At the DFT-r2SCAN level, InAg₅Y₆ in Cmmm shows a number of electrons in occupied 5p states per In atom of 2.8 and an occupied In 5p band center relative to the Fermi level of -1.91 eV. According to r²SCAN+rVV10, AgAs₂F₁₂ in P-1 has a number of electrons in occupied 2p states per F atom of 5.5 and an occupied F 2p band center relative to the valence band maximum of -2.60 eV. At the DFT-r2SCAN level, Au₁₂Ag₃Ti in P4/mmm shows a number of electrons in occupied 3d states per Ti atom of 2.9, an occupied Ti 3d band center relative to the Fermi level of -2.03 eV, a number of electrons in occupied 4d states per Ag atom of 9.9, an occupied Ag 4d band center relative to the Fermi level of -4.54 eV, a number of electrons in occupied 5d states per Au atom of 9.7 and an occupied Au 5d band center relative to the Fermi level of -4.44 eV. At the DFT-r2SCAN level, TaAl₃LaSr₃O₁₂ in Cmmm shows a number of electrons in occupied 5d states per La atom of 1.1, an occupied La 5d band center relative to the Fermi level of -2.64 eV, a number of electrons in occupied 4f states per La atom of 0.2, an occupied La 4f band center relative to the Fermi level of -1.62 eV, a number of electrons in occupied 3p states per Al atom of 0.7 and an occupied Al 3p band center relative to the Fermi level of -3.82 eV. At the DFT-r2SCAN level, AgPtPd₂Sc₄ in R-3m shows a number of electrons in occupied 4d states per Ag atom of 9.7 and an occupied Ag 4d band center relative to the Fermi level of -5.61 eV. According to DFT-r2SCAN, FeRh3Zn2 in P4/mmm has a number of electrons in occupied 3d states per Fe atom of 6.4, an occupied Fe 3d band center relative to the Fermi level of -3.77 eV, a number of electrons in occupied 4d states per Rh atom of 8.6, an occupied Rh 4d band center relative to the Fermi level of -2.33 eV, a number of electrons in occupied 3d states per Zn atom of 10 and an occupied Zn 3d band center relative to the Fermi level of -6.84 eV. According to r²SCAN+U, CaLaMn2O6 in Pmn21 has a number of electrons in occupied 2p states per O atom of 5.0 and an occupied O 2p band center relative to the Fermi level of -3.62 eV. According to DFT-r2SCAN, ErPmLi₂Se₄ in P2/m has a number of electrons in occupied 5d states per Pm atom of 1.9, a number of electrons in occupied 5d states per Er atom of 1.8, a number of electrons in occupied 4p states per Se atom of 4.8 and an occupied Se 4p band center relative to the valence band maximum of -1.84 eV.